Calculated properties

* Pa4MnO10 in I4/m: r²SCAN calculated energy gap for the semiconducting spin direction 2.80 eV
* PtPd4Nb5 in P4/mmm: r²SCAN PDOS(EF) of niobium 4d orbitals per eV per atom of Nb 0.97, PDOS(EF) of palladium 4d orbitals per eV per atom of Pd 0.31, PDOS(EF) of platinum 5d orbitals per eV per atom of Pt 0.38
* BiAuBa4I2 in P2/m: HSE06 calculated bandgap energy 0.0 eV
* Ir3VHf2 in R-3m: r²SCAN volume 16 A^3/atom